1. Ta4 cluster on Pt(111), minimum-energy surface-parallel geometry: r2SCAN+rVV10 (remark: the program warned about an electronic state) shortest intracluster Ta–Ta distance 2.66 Å, minimum distance to surface Pt atoms 2.42 Å, Σq_Bader over the cluster atoms 3.44 e, total Hirshfeld spin moment of the cluster 1.0 μB, adhesion energy relative to the free cluster frozen in its supported geometry (positive = bound) 19.06 eV
2. AlN, pair made of a lithium-for-aluminum substitution and a titanium-for-aluminum substitution, charge -1, atom: N with 1 Ti at 1.83 Å, 2 Al at 1.86 Å and 1 Li at 2.12 Å, 1.8 Å from the defect: PBEsol ΔSCF on r2SCAN geometries (remark: such values missed their lab check) N 1s core-electron binding energy shift (ΔCEBE) relative to the pristine lattice -0.85 eV
3. WC in P-6m2, interstitial Ar, another low site, Ar takes a site of C and pushes that atom out, Ar next to 6 W and 8 C, host C displaced off the lattice sites, 0.17 Å from the nearest ideal C site: r2SCAN+rVV10 on rescaled r2SCAN geometries (remark: not checked against measurements; the small cell strains the interstitial, raising its energy) relative energy E_rel with respect to the site most favoured by r2SCAN (Ar with 6 W and 9 C neighbours, host C pushed off its lattice site, no zero-point correction) 0.17 eV
4. Mo60Si15O25 (amorphous), generated by the melt-quench method, ionic motion neglected: LDA + Kubo-Greenwood on PBEsol geometries (remark: the same calculation in r2SCAN missed its lab check on glasses; a learned potential made the glass) electrical resistivity in the T → 0 limit 223 micro-ohm cm
5. splitting of Ni(CO)4* into Ni(CO)3* + CO* on the mixed aluminum/nickel-terminated NiAl(110) surface: RPBE//rev-vdW-DF2 (remark: this method puts whole depositions too far uphill) surface reaction energy ΔE, each adsorbate in its own cell -0.50 eV
6. extra W atom in amorphous phosphosilicate with eight Si per P, q = +3, midgap Fermi level, mean over the most stable site in each supercell: HSE06 on r2SCAN geometries (remark: not checked against measurements; the glass is a bond-switching model) insertion energy relative to an isolated W atom -0.31 eV
7. bare Cu(100), Cl atom (in ClH2Si; bonded to Si, and to Cu of the surface) of reacted SiH2Cl2 (split into ClH2Si (on Cu) and Cl (on Cu)), coverage 0.99 per nm²: RPBE ΔSCF on r2SCAN+rVV10 geometries (remark: not checked against measurements; other products may be lower) Cl 2p3/2 binding energy shift relative to Cl bonded to Si in gas-phase SiH2Cl2 (work function of the adsorbate-free surface added) -2.78 eV
8. hydroxylated wz-ZnO(0001) (5.6 μ-OH nm⁻²), surface Zn atom (bonded to 4 O; 1.2 Å below the adsorbate-free surface's top heavy atom) beside intact adsorbed pyridine, adsorbate coverage of 0.92 per nm²: r2SCAN ΔSCF on r2SCAN+rVV10 geometries (remark: the slab has an unscreened polarization field; a bond of the surface opens) final-state relaxation term in BE(Zn 2p3/2) − BE(substrate Zn 2p3/2) 0.26 eV
9. Ti(OiPr)4 adsorbed on fluorinated monoclinic ZrO2(-111), with 18.0 F per nm², intact molecule, surface coverage 0.56 nm^-2: HSE06-D3//r2SCAN+rVV10 (remark: not checked against measurements; the surface is metastable, as it has a lower form; a bond of the surface opens) adsorption energy (negative if bound) -2.44 eV
10. θ-Al2O3, silicon-for-aluminum substitution, charge 0, spin 1/2, on the Al site with 4 O at a mean 1.77 Å, about C1 symmetry, nucleus: O with 1 Si at 1.70 Å and 2 Al at 1.82 to 1.83 Å, 1.7 Å from the atom with the most spin: HSE06 (remark: this charge is never the stable one) integrated p spin density inside the atomic PAW sphere 0.064 electrons
11. AlIr in No. 221, helium interstitial defect, He(g) → He at the minimum-energy site, 1 Al in its coordination shell: RPBE on rescaled r2SCAN geometries (remark: not checked against measurements; the real crystal is probably full of vacancies, unlike this ideal one) solution energy without ZPE correction 5.74 eV, solution energy with zero-point vibrational energy (ZPVE) evaluated at the r2SCAN level 5.88 eV
12. O6Pb2TiZr in No. 160, vanadium-for-titanium substitution, chemical potentials referenced to the elemental phases: rev-vdW-DF2 with HSE06 band edges (remark: not checked against measurements) E_form (E_F at midgap) 2.14 eV, most stable charge state with the Fermi level at midgap 1 e
13. bare InAs(110) surface, band of the antisymmetric deformation of CH3 bonded to N (3 modes per cell) at the reacting site after the step SiMe3(NMe2) → SiMe3* + NMe2*, 1.6 nm² surface cell: PBEsol (remark: the product may have lower forms) harmonic vibrational frequency (intensity-weighted average) 1416 cm⁻¹
14. In-Zn-O in the amorphous phase (In:Zn at. ratio 2:1), O atom (bonded to 3 In and 1 Zn; 3.29 Å from the defect) at an O vacancy holding one H (charge +1; as H on metal; the missing O was bonded to 4 In and 1 Zn; nearest metals Zn at 2.1 Å, In at 2.3 Å, In at 2.3 Å, In at 2.5 Å and In at 2.7 Å): LAK on r2SCAN geometries (remark: such values missed their lab check; a learned potential made the glass) C_Q(¹⁷O) 4.43 MHz
15. wurtzite AlN with silicon substituted on 6.25% of cation sites and a compensating cation-vacancy concentration of 2.08% of cation sites, (0001) epitaxial film, biaxial strain of +1%, alloy modelled by one Al44Si3N48 SQS, spatially uniform P reversal passing through hexagonal BN-like layers: LDA (remark: not checked against measurements) switching barrier E_b 305.6 meV per formula unit, energy offset of the reversed-polarization state from the starting state, without dopant migration -0.3 meV per formula unit, spontaneous polarization P_s (half the switched charge along c) 132.6 μC cm⁻²
16. gas-phase protolysis WHCp2Cl + HCl → WCp2Cl2 + H2: ωB97M-V//ωB97X-D3(BJ) Eckart tunneling correction factor for the highest transition state at 100 °C 1.2, Eckart tunneling correction factor for the highest transition state at 200 °C 1.1, Eckart tunneling correction factor for the highest transition state at 300 °C 1.1, Eckart tunneling correction factor for the highest transition state at 400 °C 1.1